According to HSE12, a sheet of ScSiSe3 (R-3) (1 layer) has a conduction band minimum below the vacuum level of 4.5 eV.
At the N12-SX level, the (110) surface of MgCuP (F-43m) (6.1 Å film) shows a conduction band minimum below the vacuum level of 3.2 eV.
At the r²SCAN+rVV10 level, the (010) surface plane of mercury zinc selenide (HgZn$_2$Se$_3$) (Cc) (18.5 Å thick film) shows a conduction band minimum below the vacuum level of 4.6 eV.
According to DFT-PBEsol, the (010) surface of Cu2SiS2Se (Imm2) (16.5 Å film) has a conduction band minimum below the vacuum level of 4.2 eV.
At the DFT-r2SCAN level, the (110) surface of RbKAuAs (Ama2) (9.7 Å film) shows a conduction band minimum below the vacuum level of 1.3 eV.
At the HISS+SOC level, the (100) surface plane of yttrium scandium nitride (Y$_2$Sc$_5$N$_7$) (C2/m) (10.2 Å thick film) shows a conduction band minimum below the vacuum level of 1.6 eV.
At the DFT (LDA) level, the (100) surface plane of silver aluminum sulfide (AgAlS$_2$) (Pna2$_1$) (6.6 Å thick film) shows a conduction band minimum below the vacuum level of 3.9 eV.
According to HISS, the (100) surface plane of F$_4$La$_2$S$_2$Sr (I4/mmm) (8.0 Å thick film) has a conduction band minimum below the vacuum level of 2.0 eV.
According to r²SCAN+D3(BJ)-ATM, the (010) surface of CaTa2O6 (C2/m) (7.6 Å film) has a conduction band minimum below the vacuum level of 2.5 eV.
At the DFT-HSE06 level, the (100) surface plane of sodium copper fluoride (NaCuF$_3$) (Pnma) (5.6 Å thick film) shows a conduction band minimum below the vacuum level of 4.0 eV.
At the DFT-HSE06 level, a neutral Se vacancy (next to 3 Bi) in a sheet of BiAsSe3 (45-atom cell) shows a conduction band minimum below the vacuum level of 4.7 eV.
At the HISS level, the (110) surface plane of sodium tantalum nitride (NaTaN$_2$) (I$\bar{4}$2d) (11.3 Å thick film) shows a conduction band minimum below the vacuum level of 2.3 eV.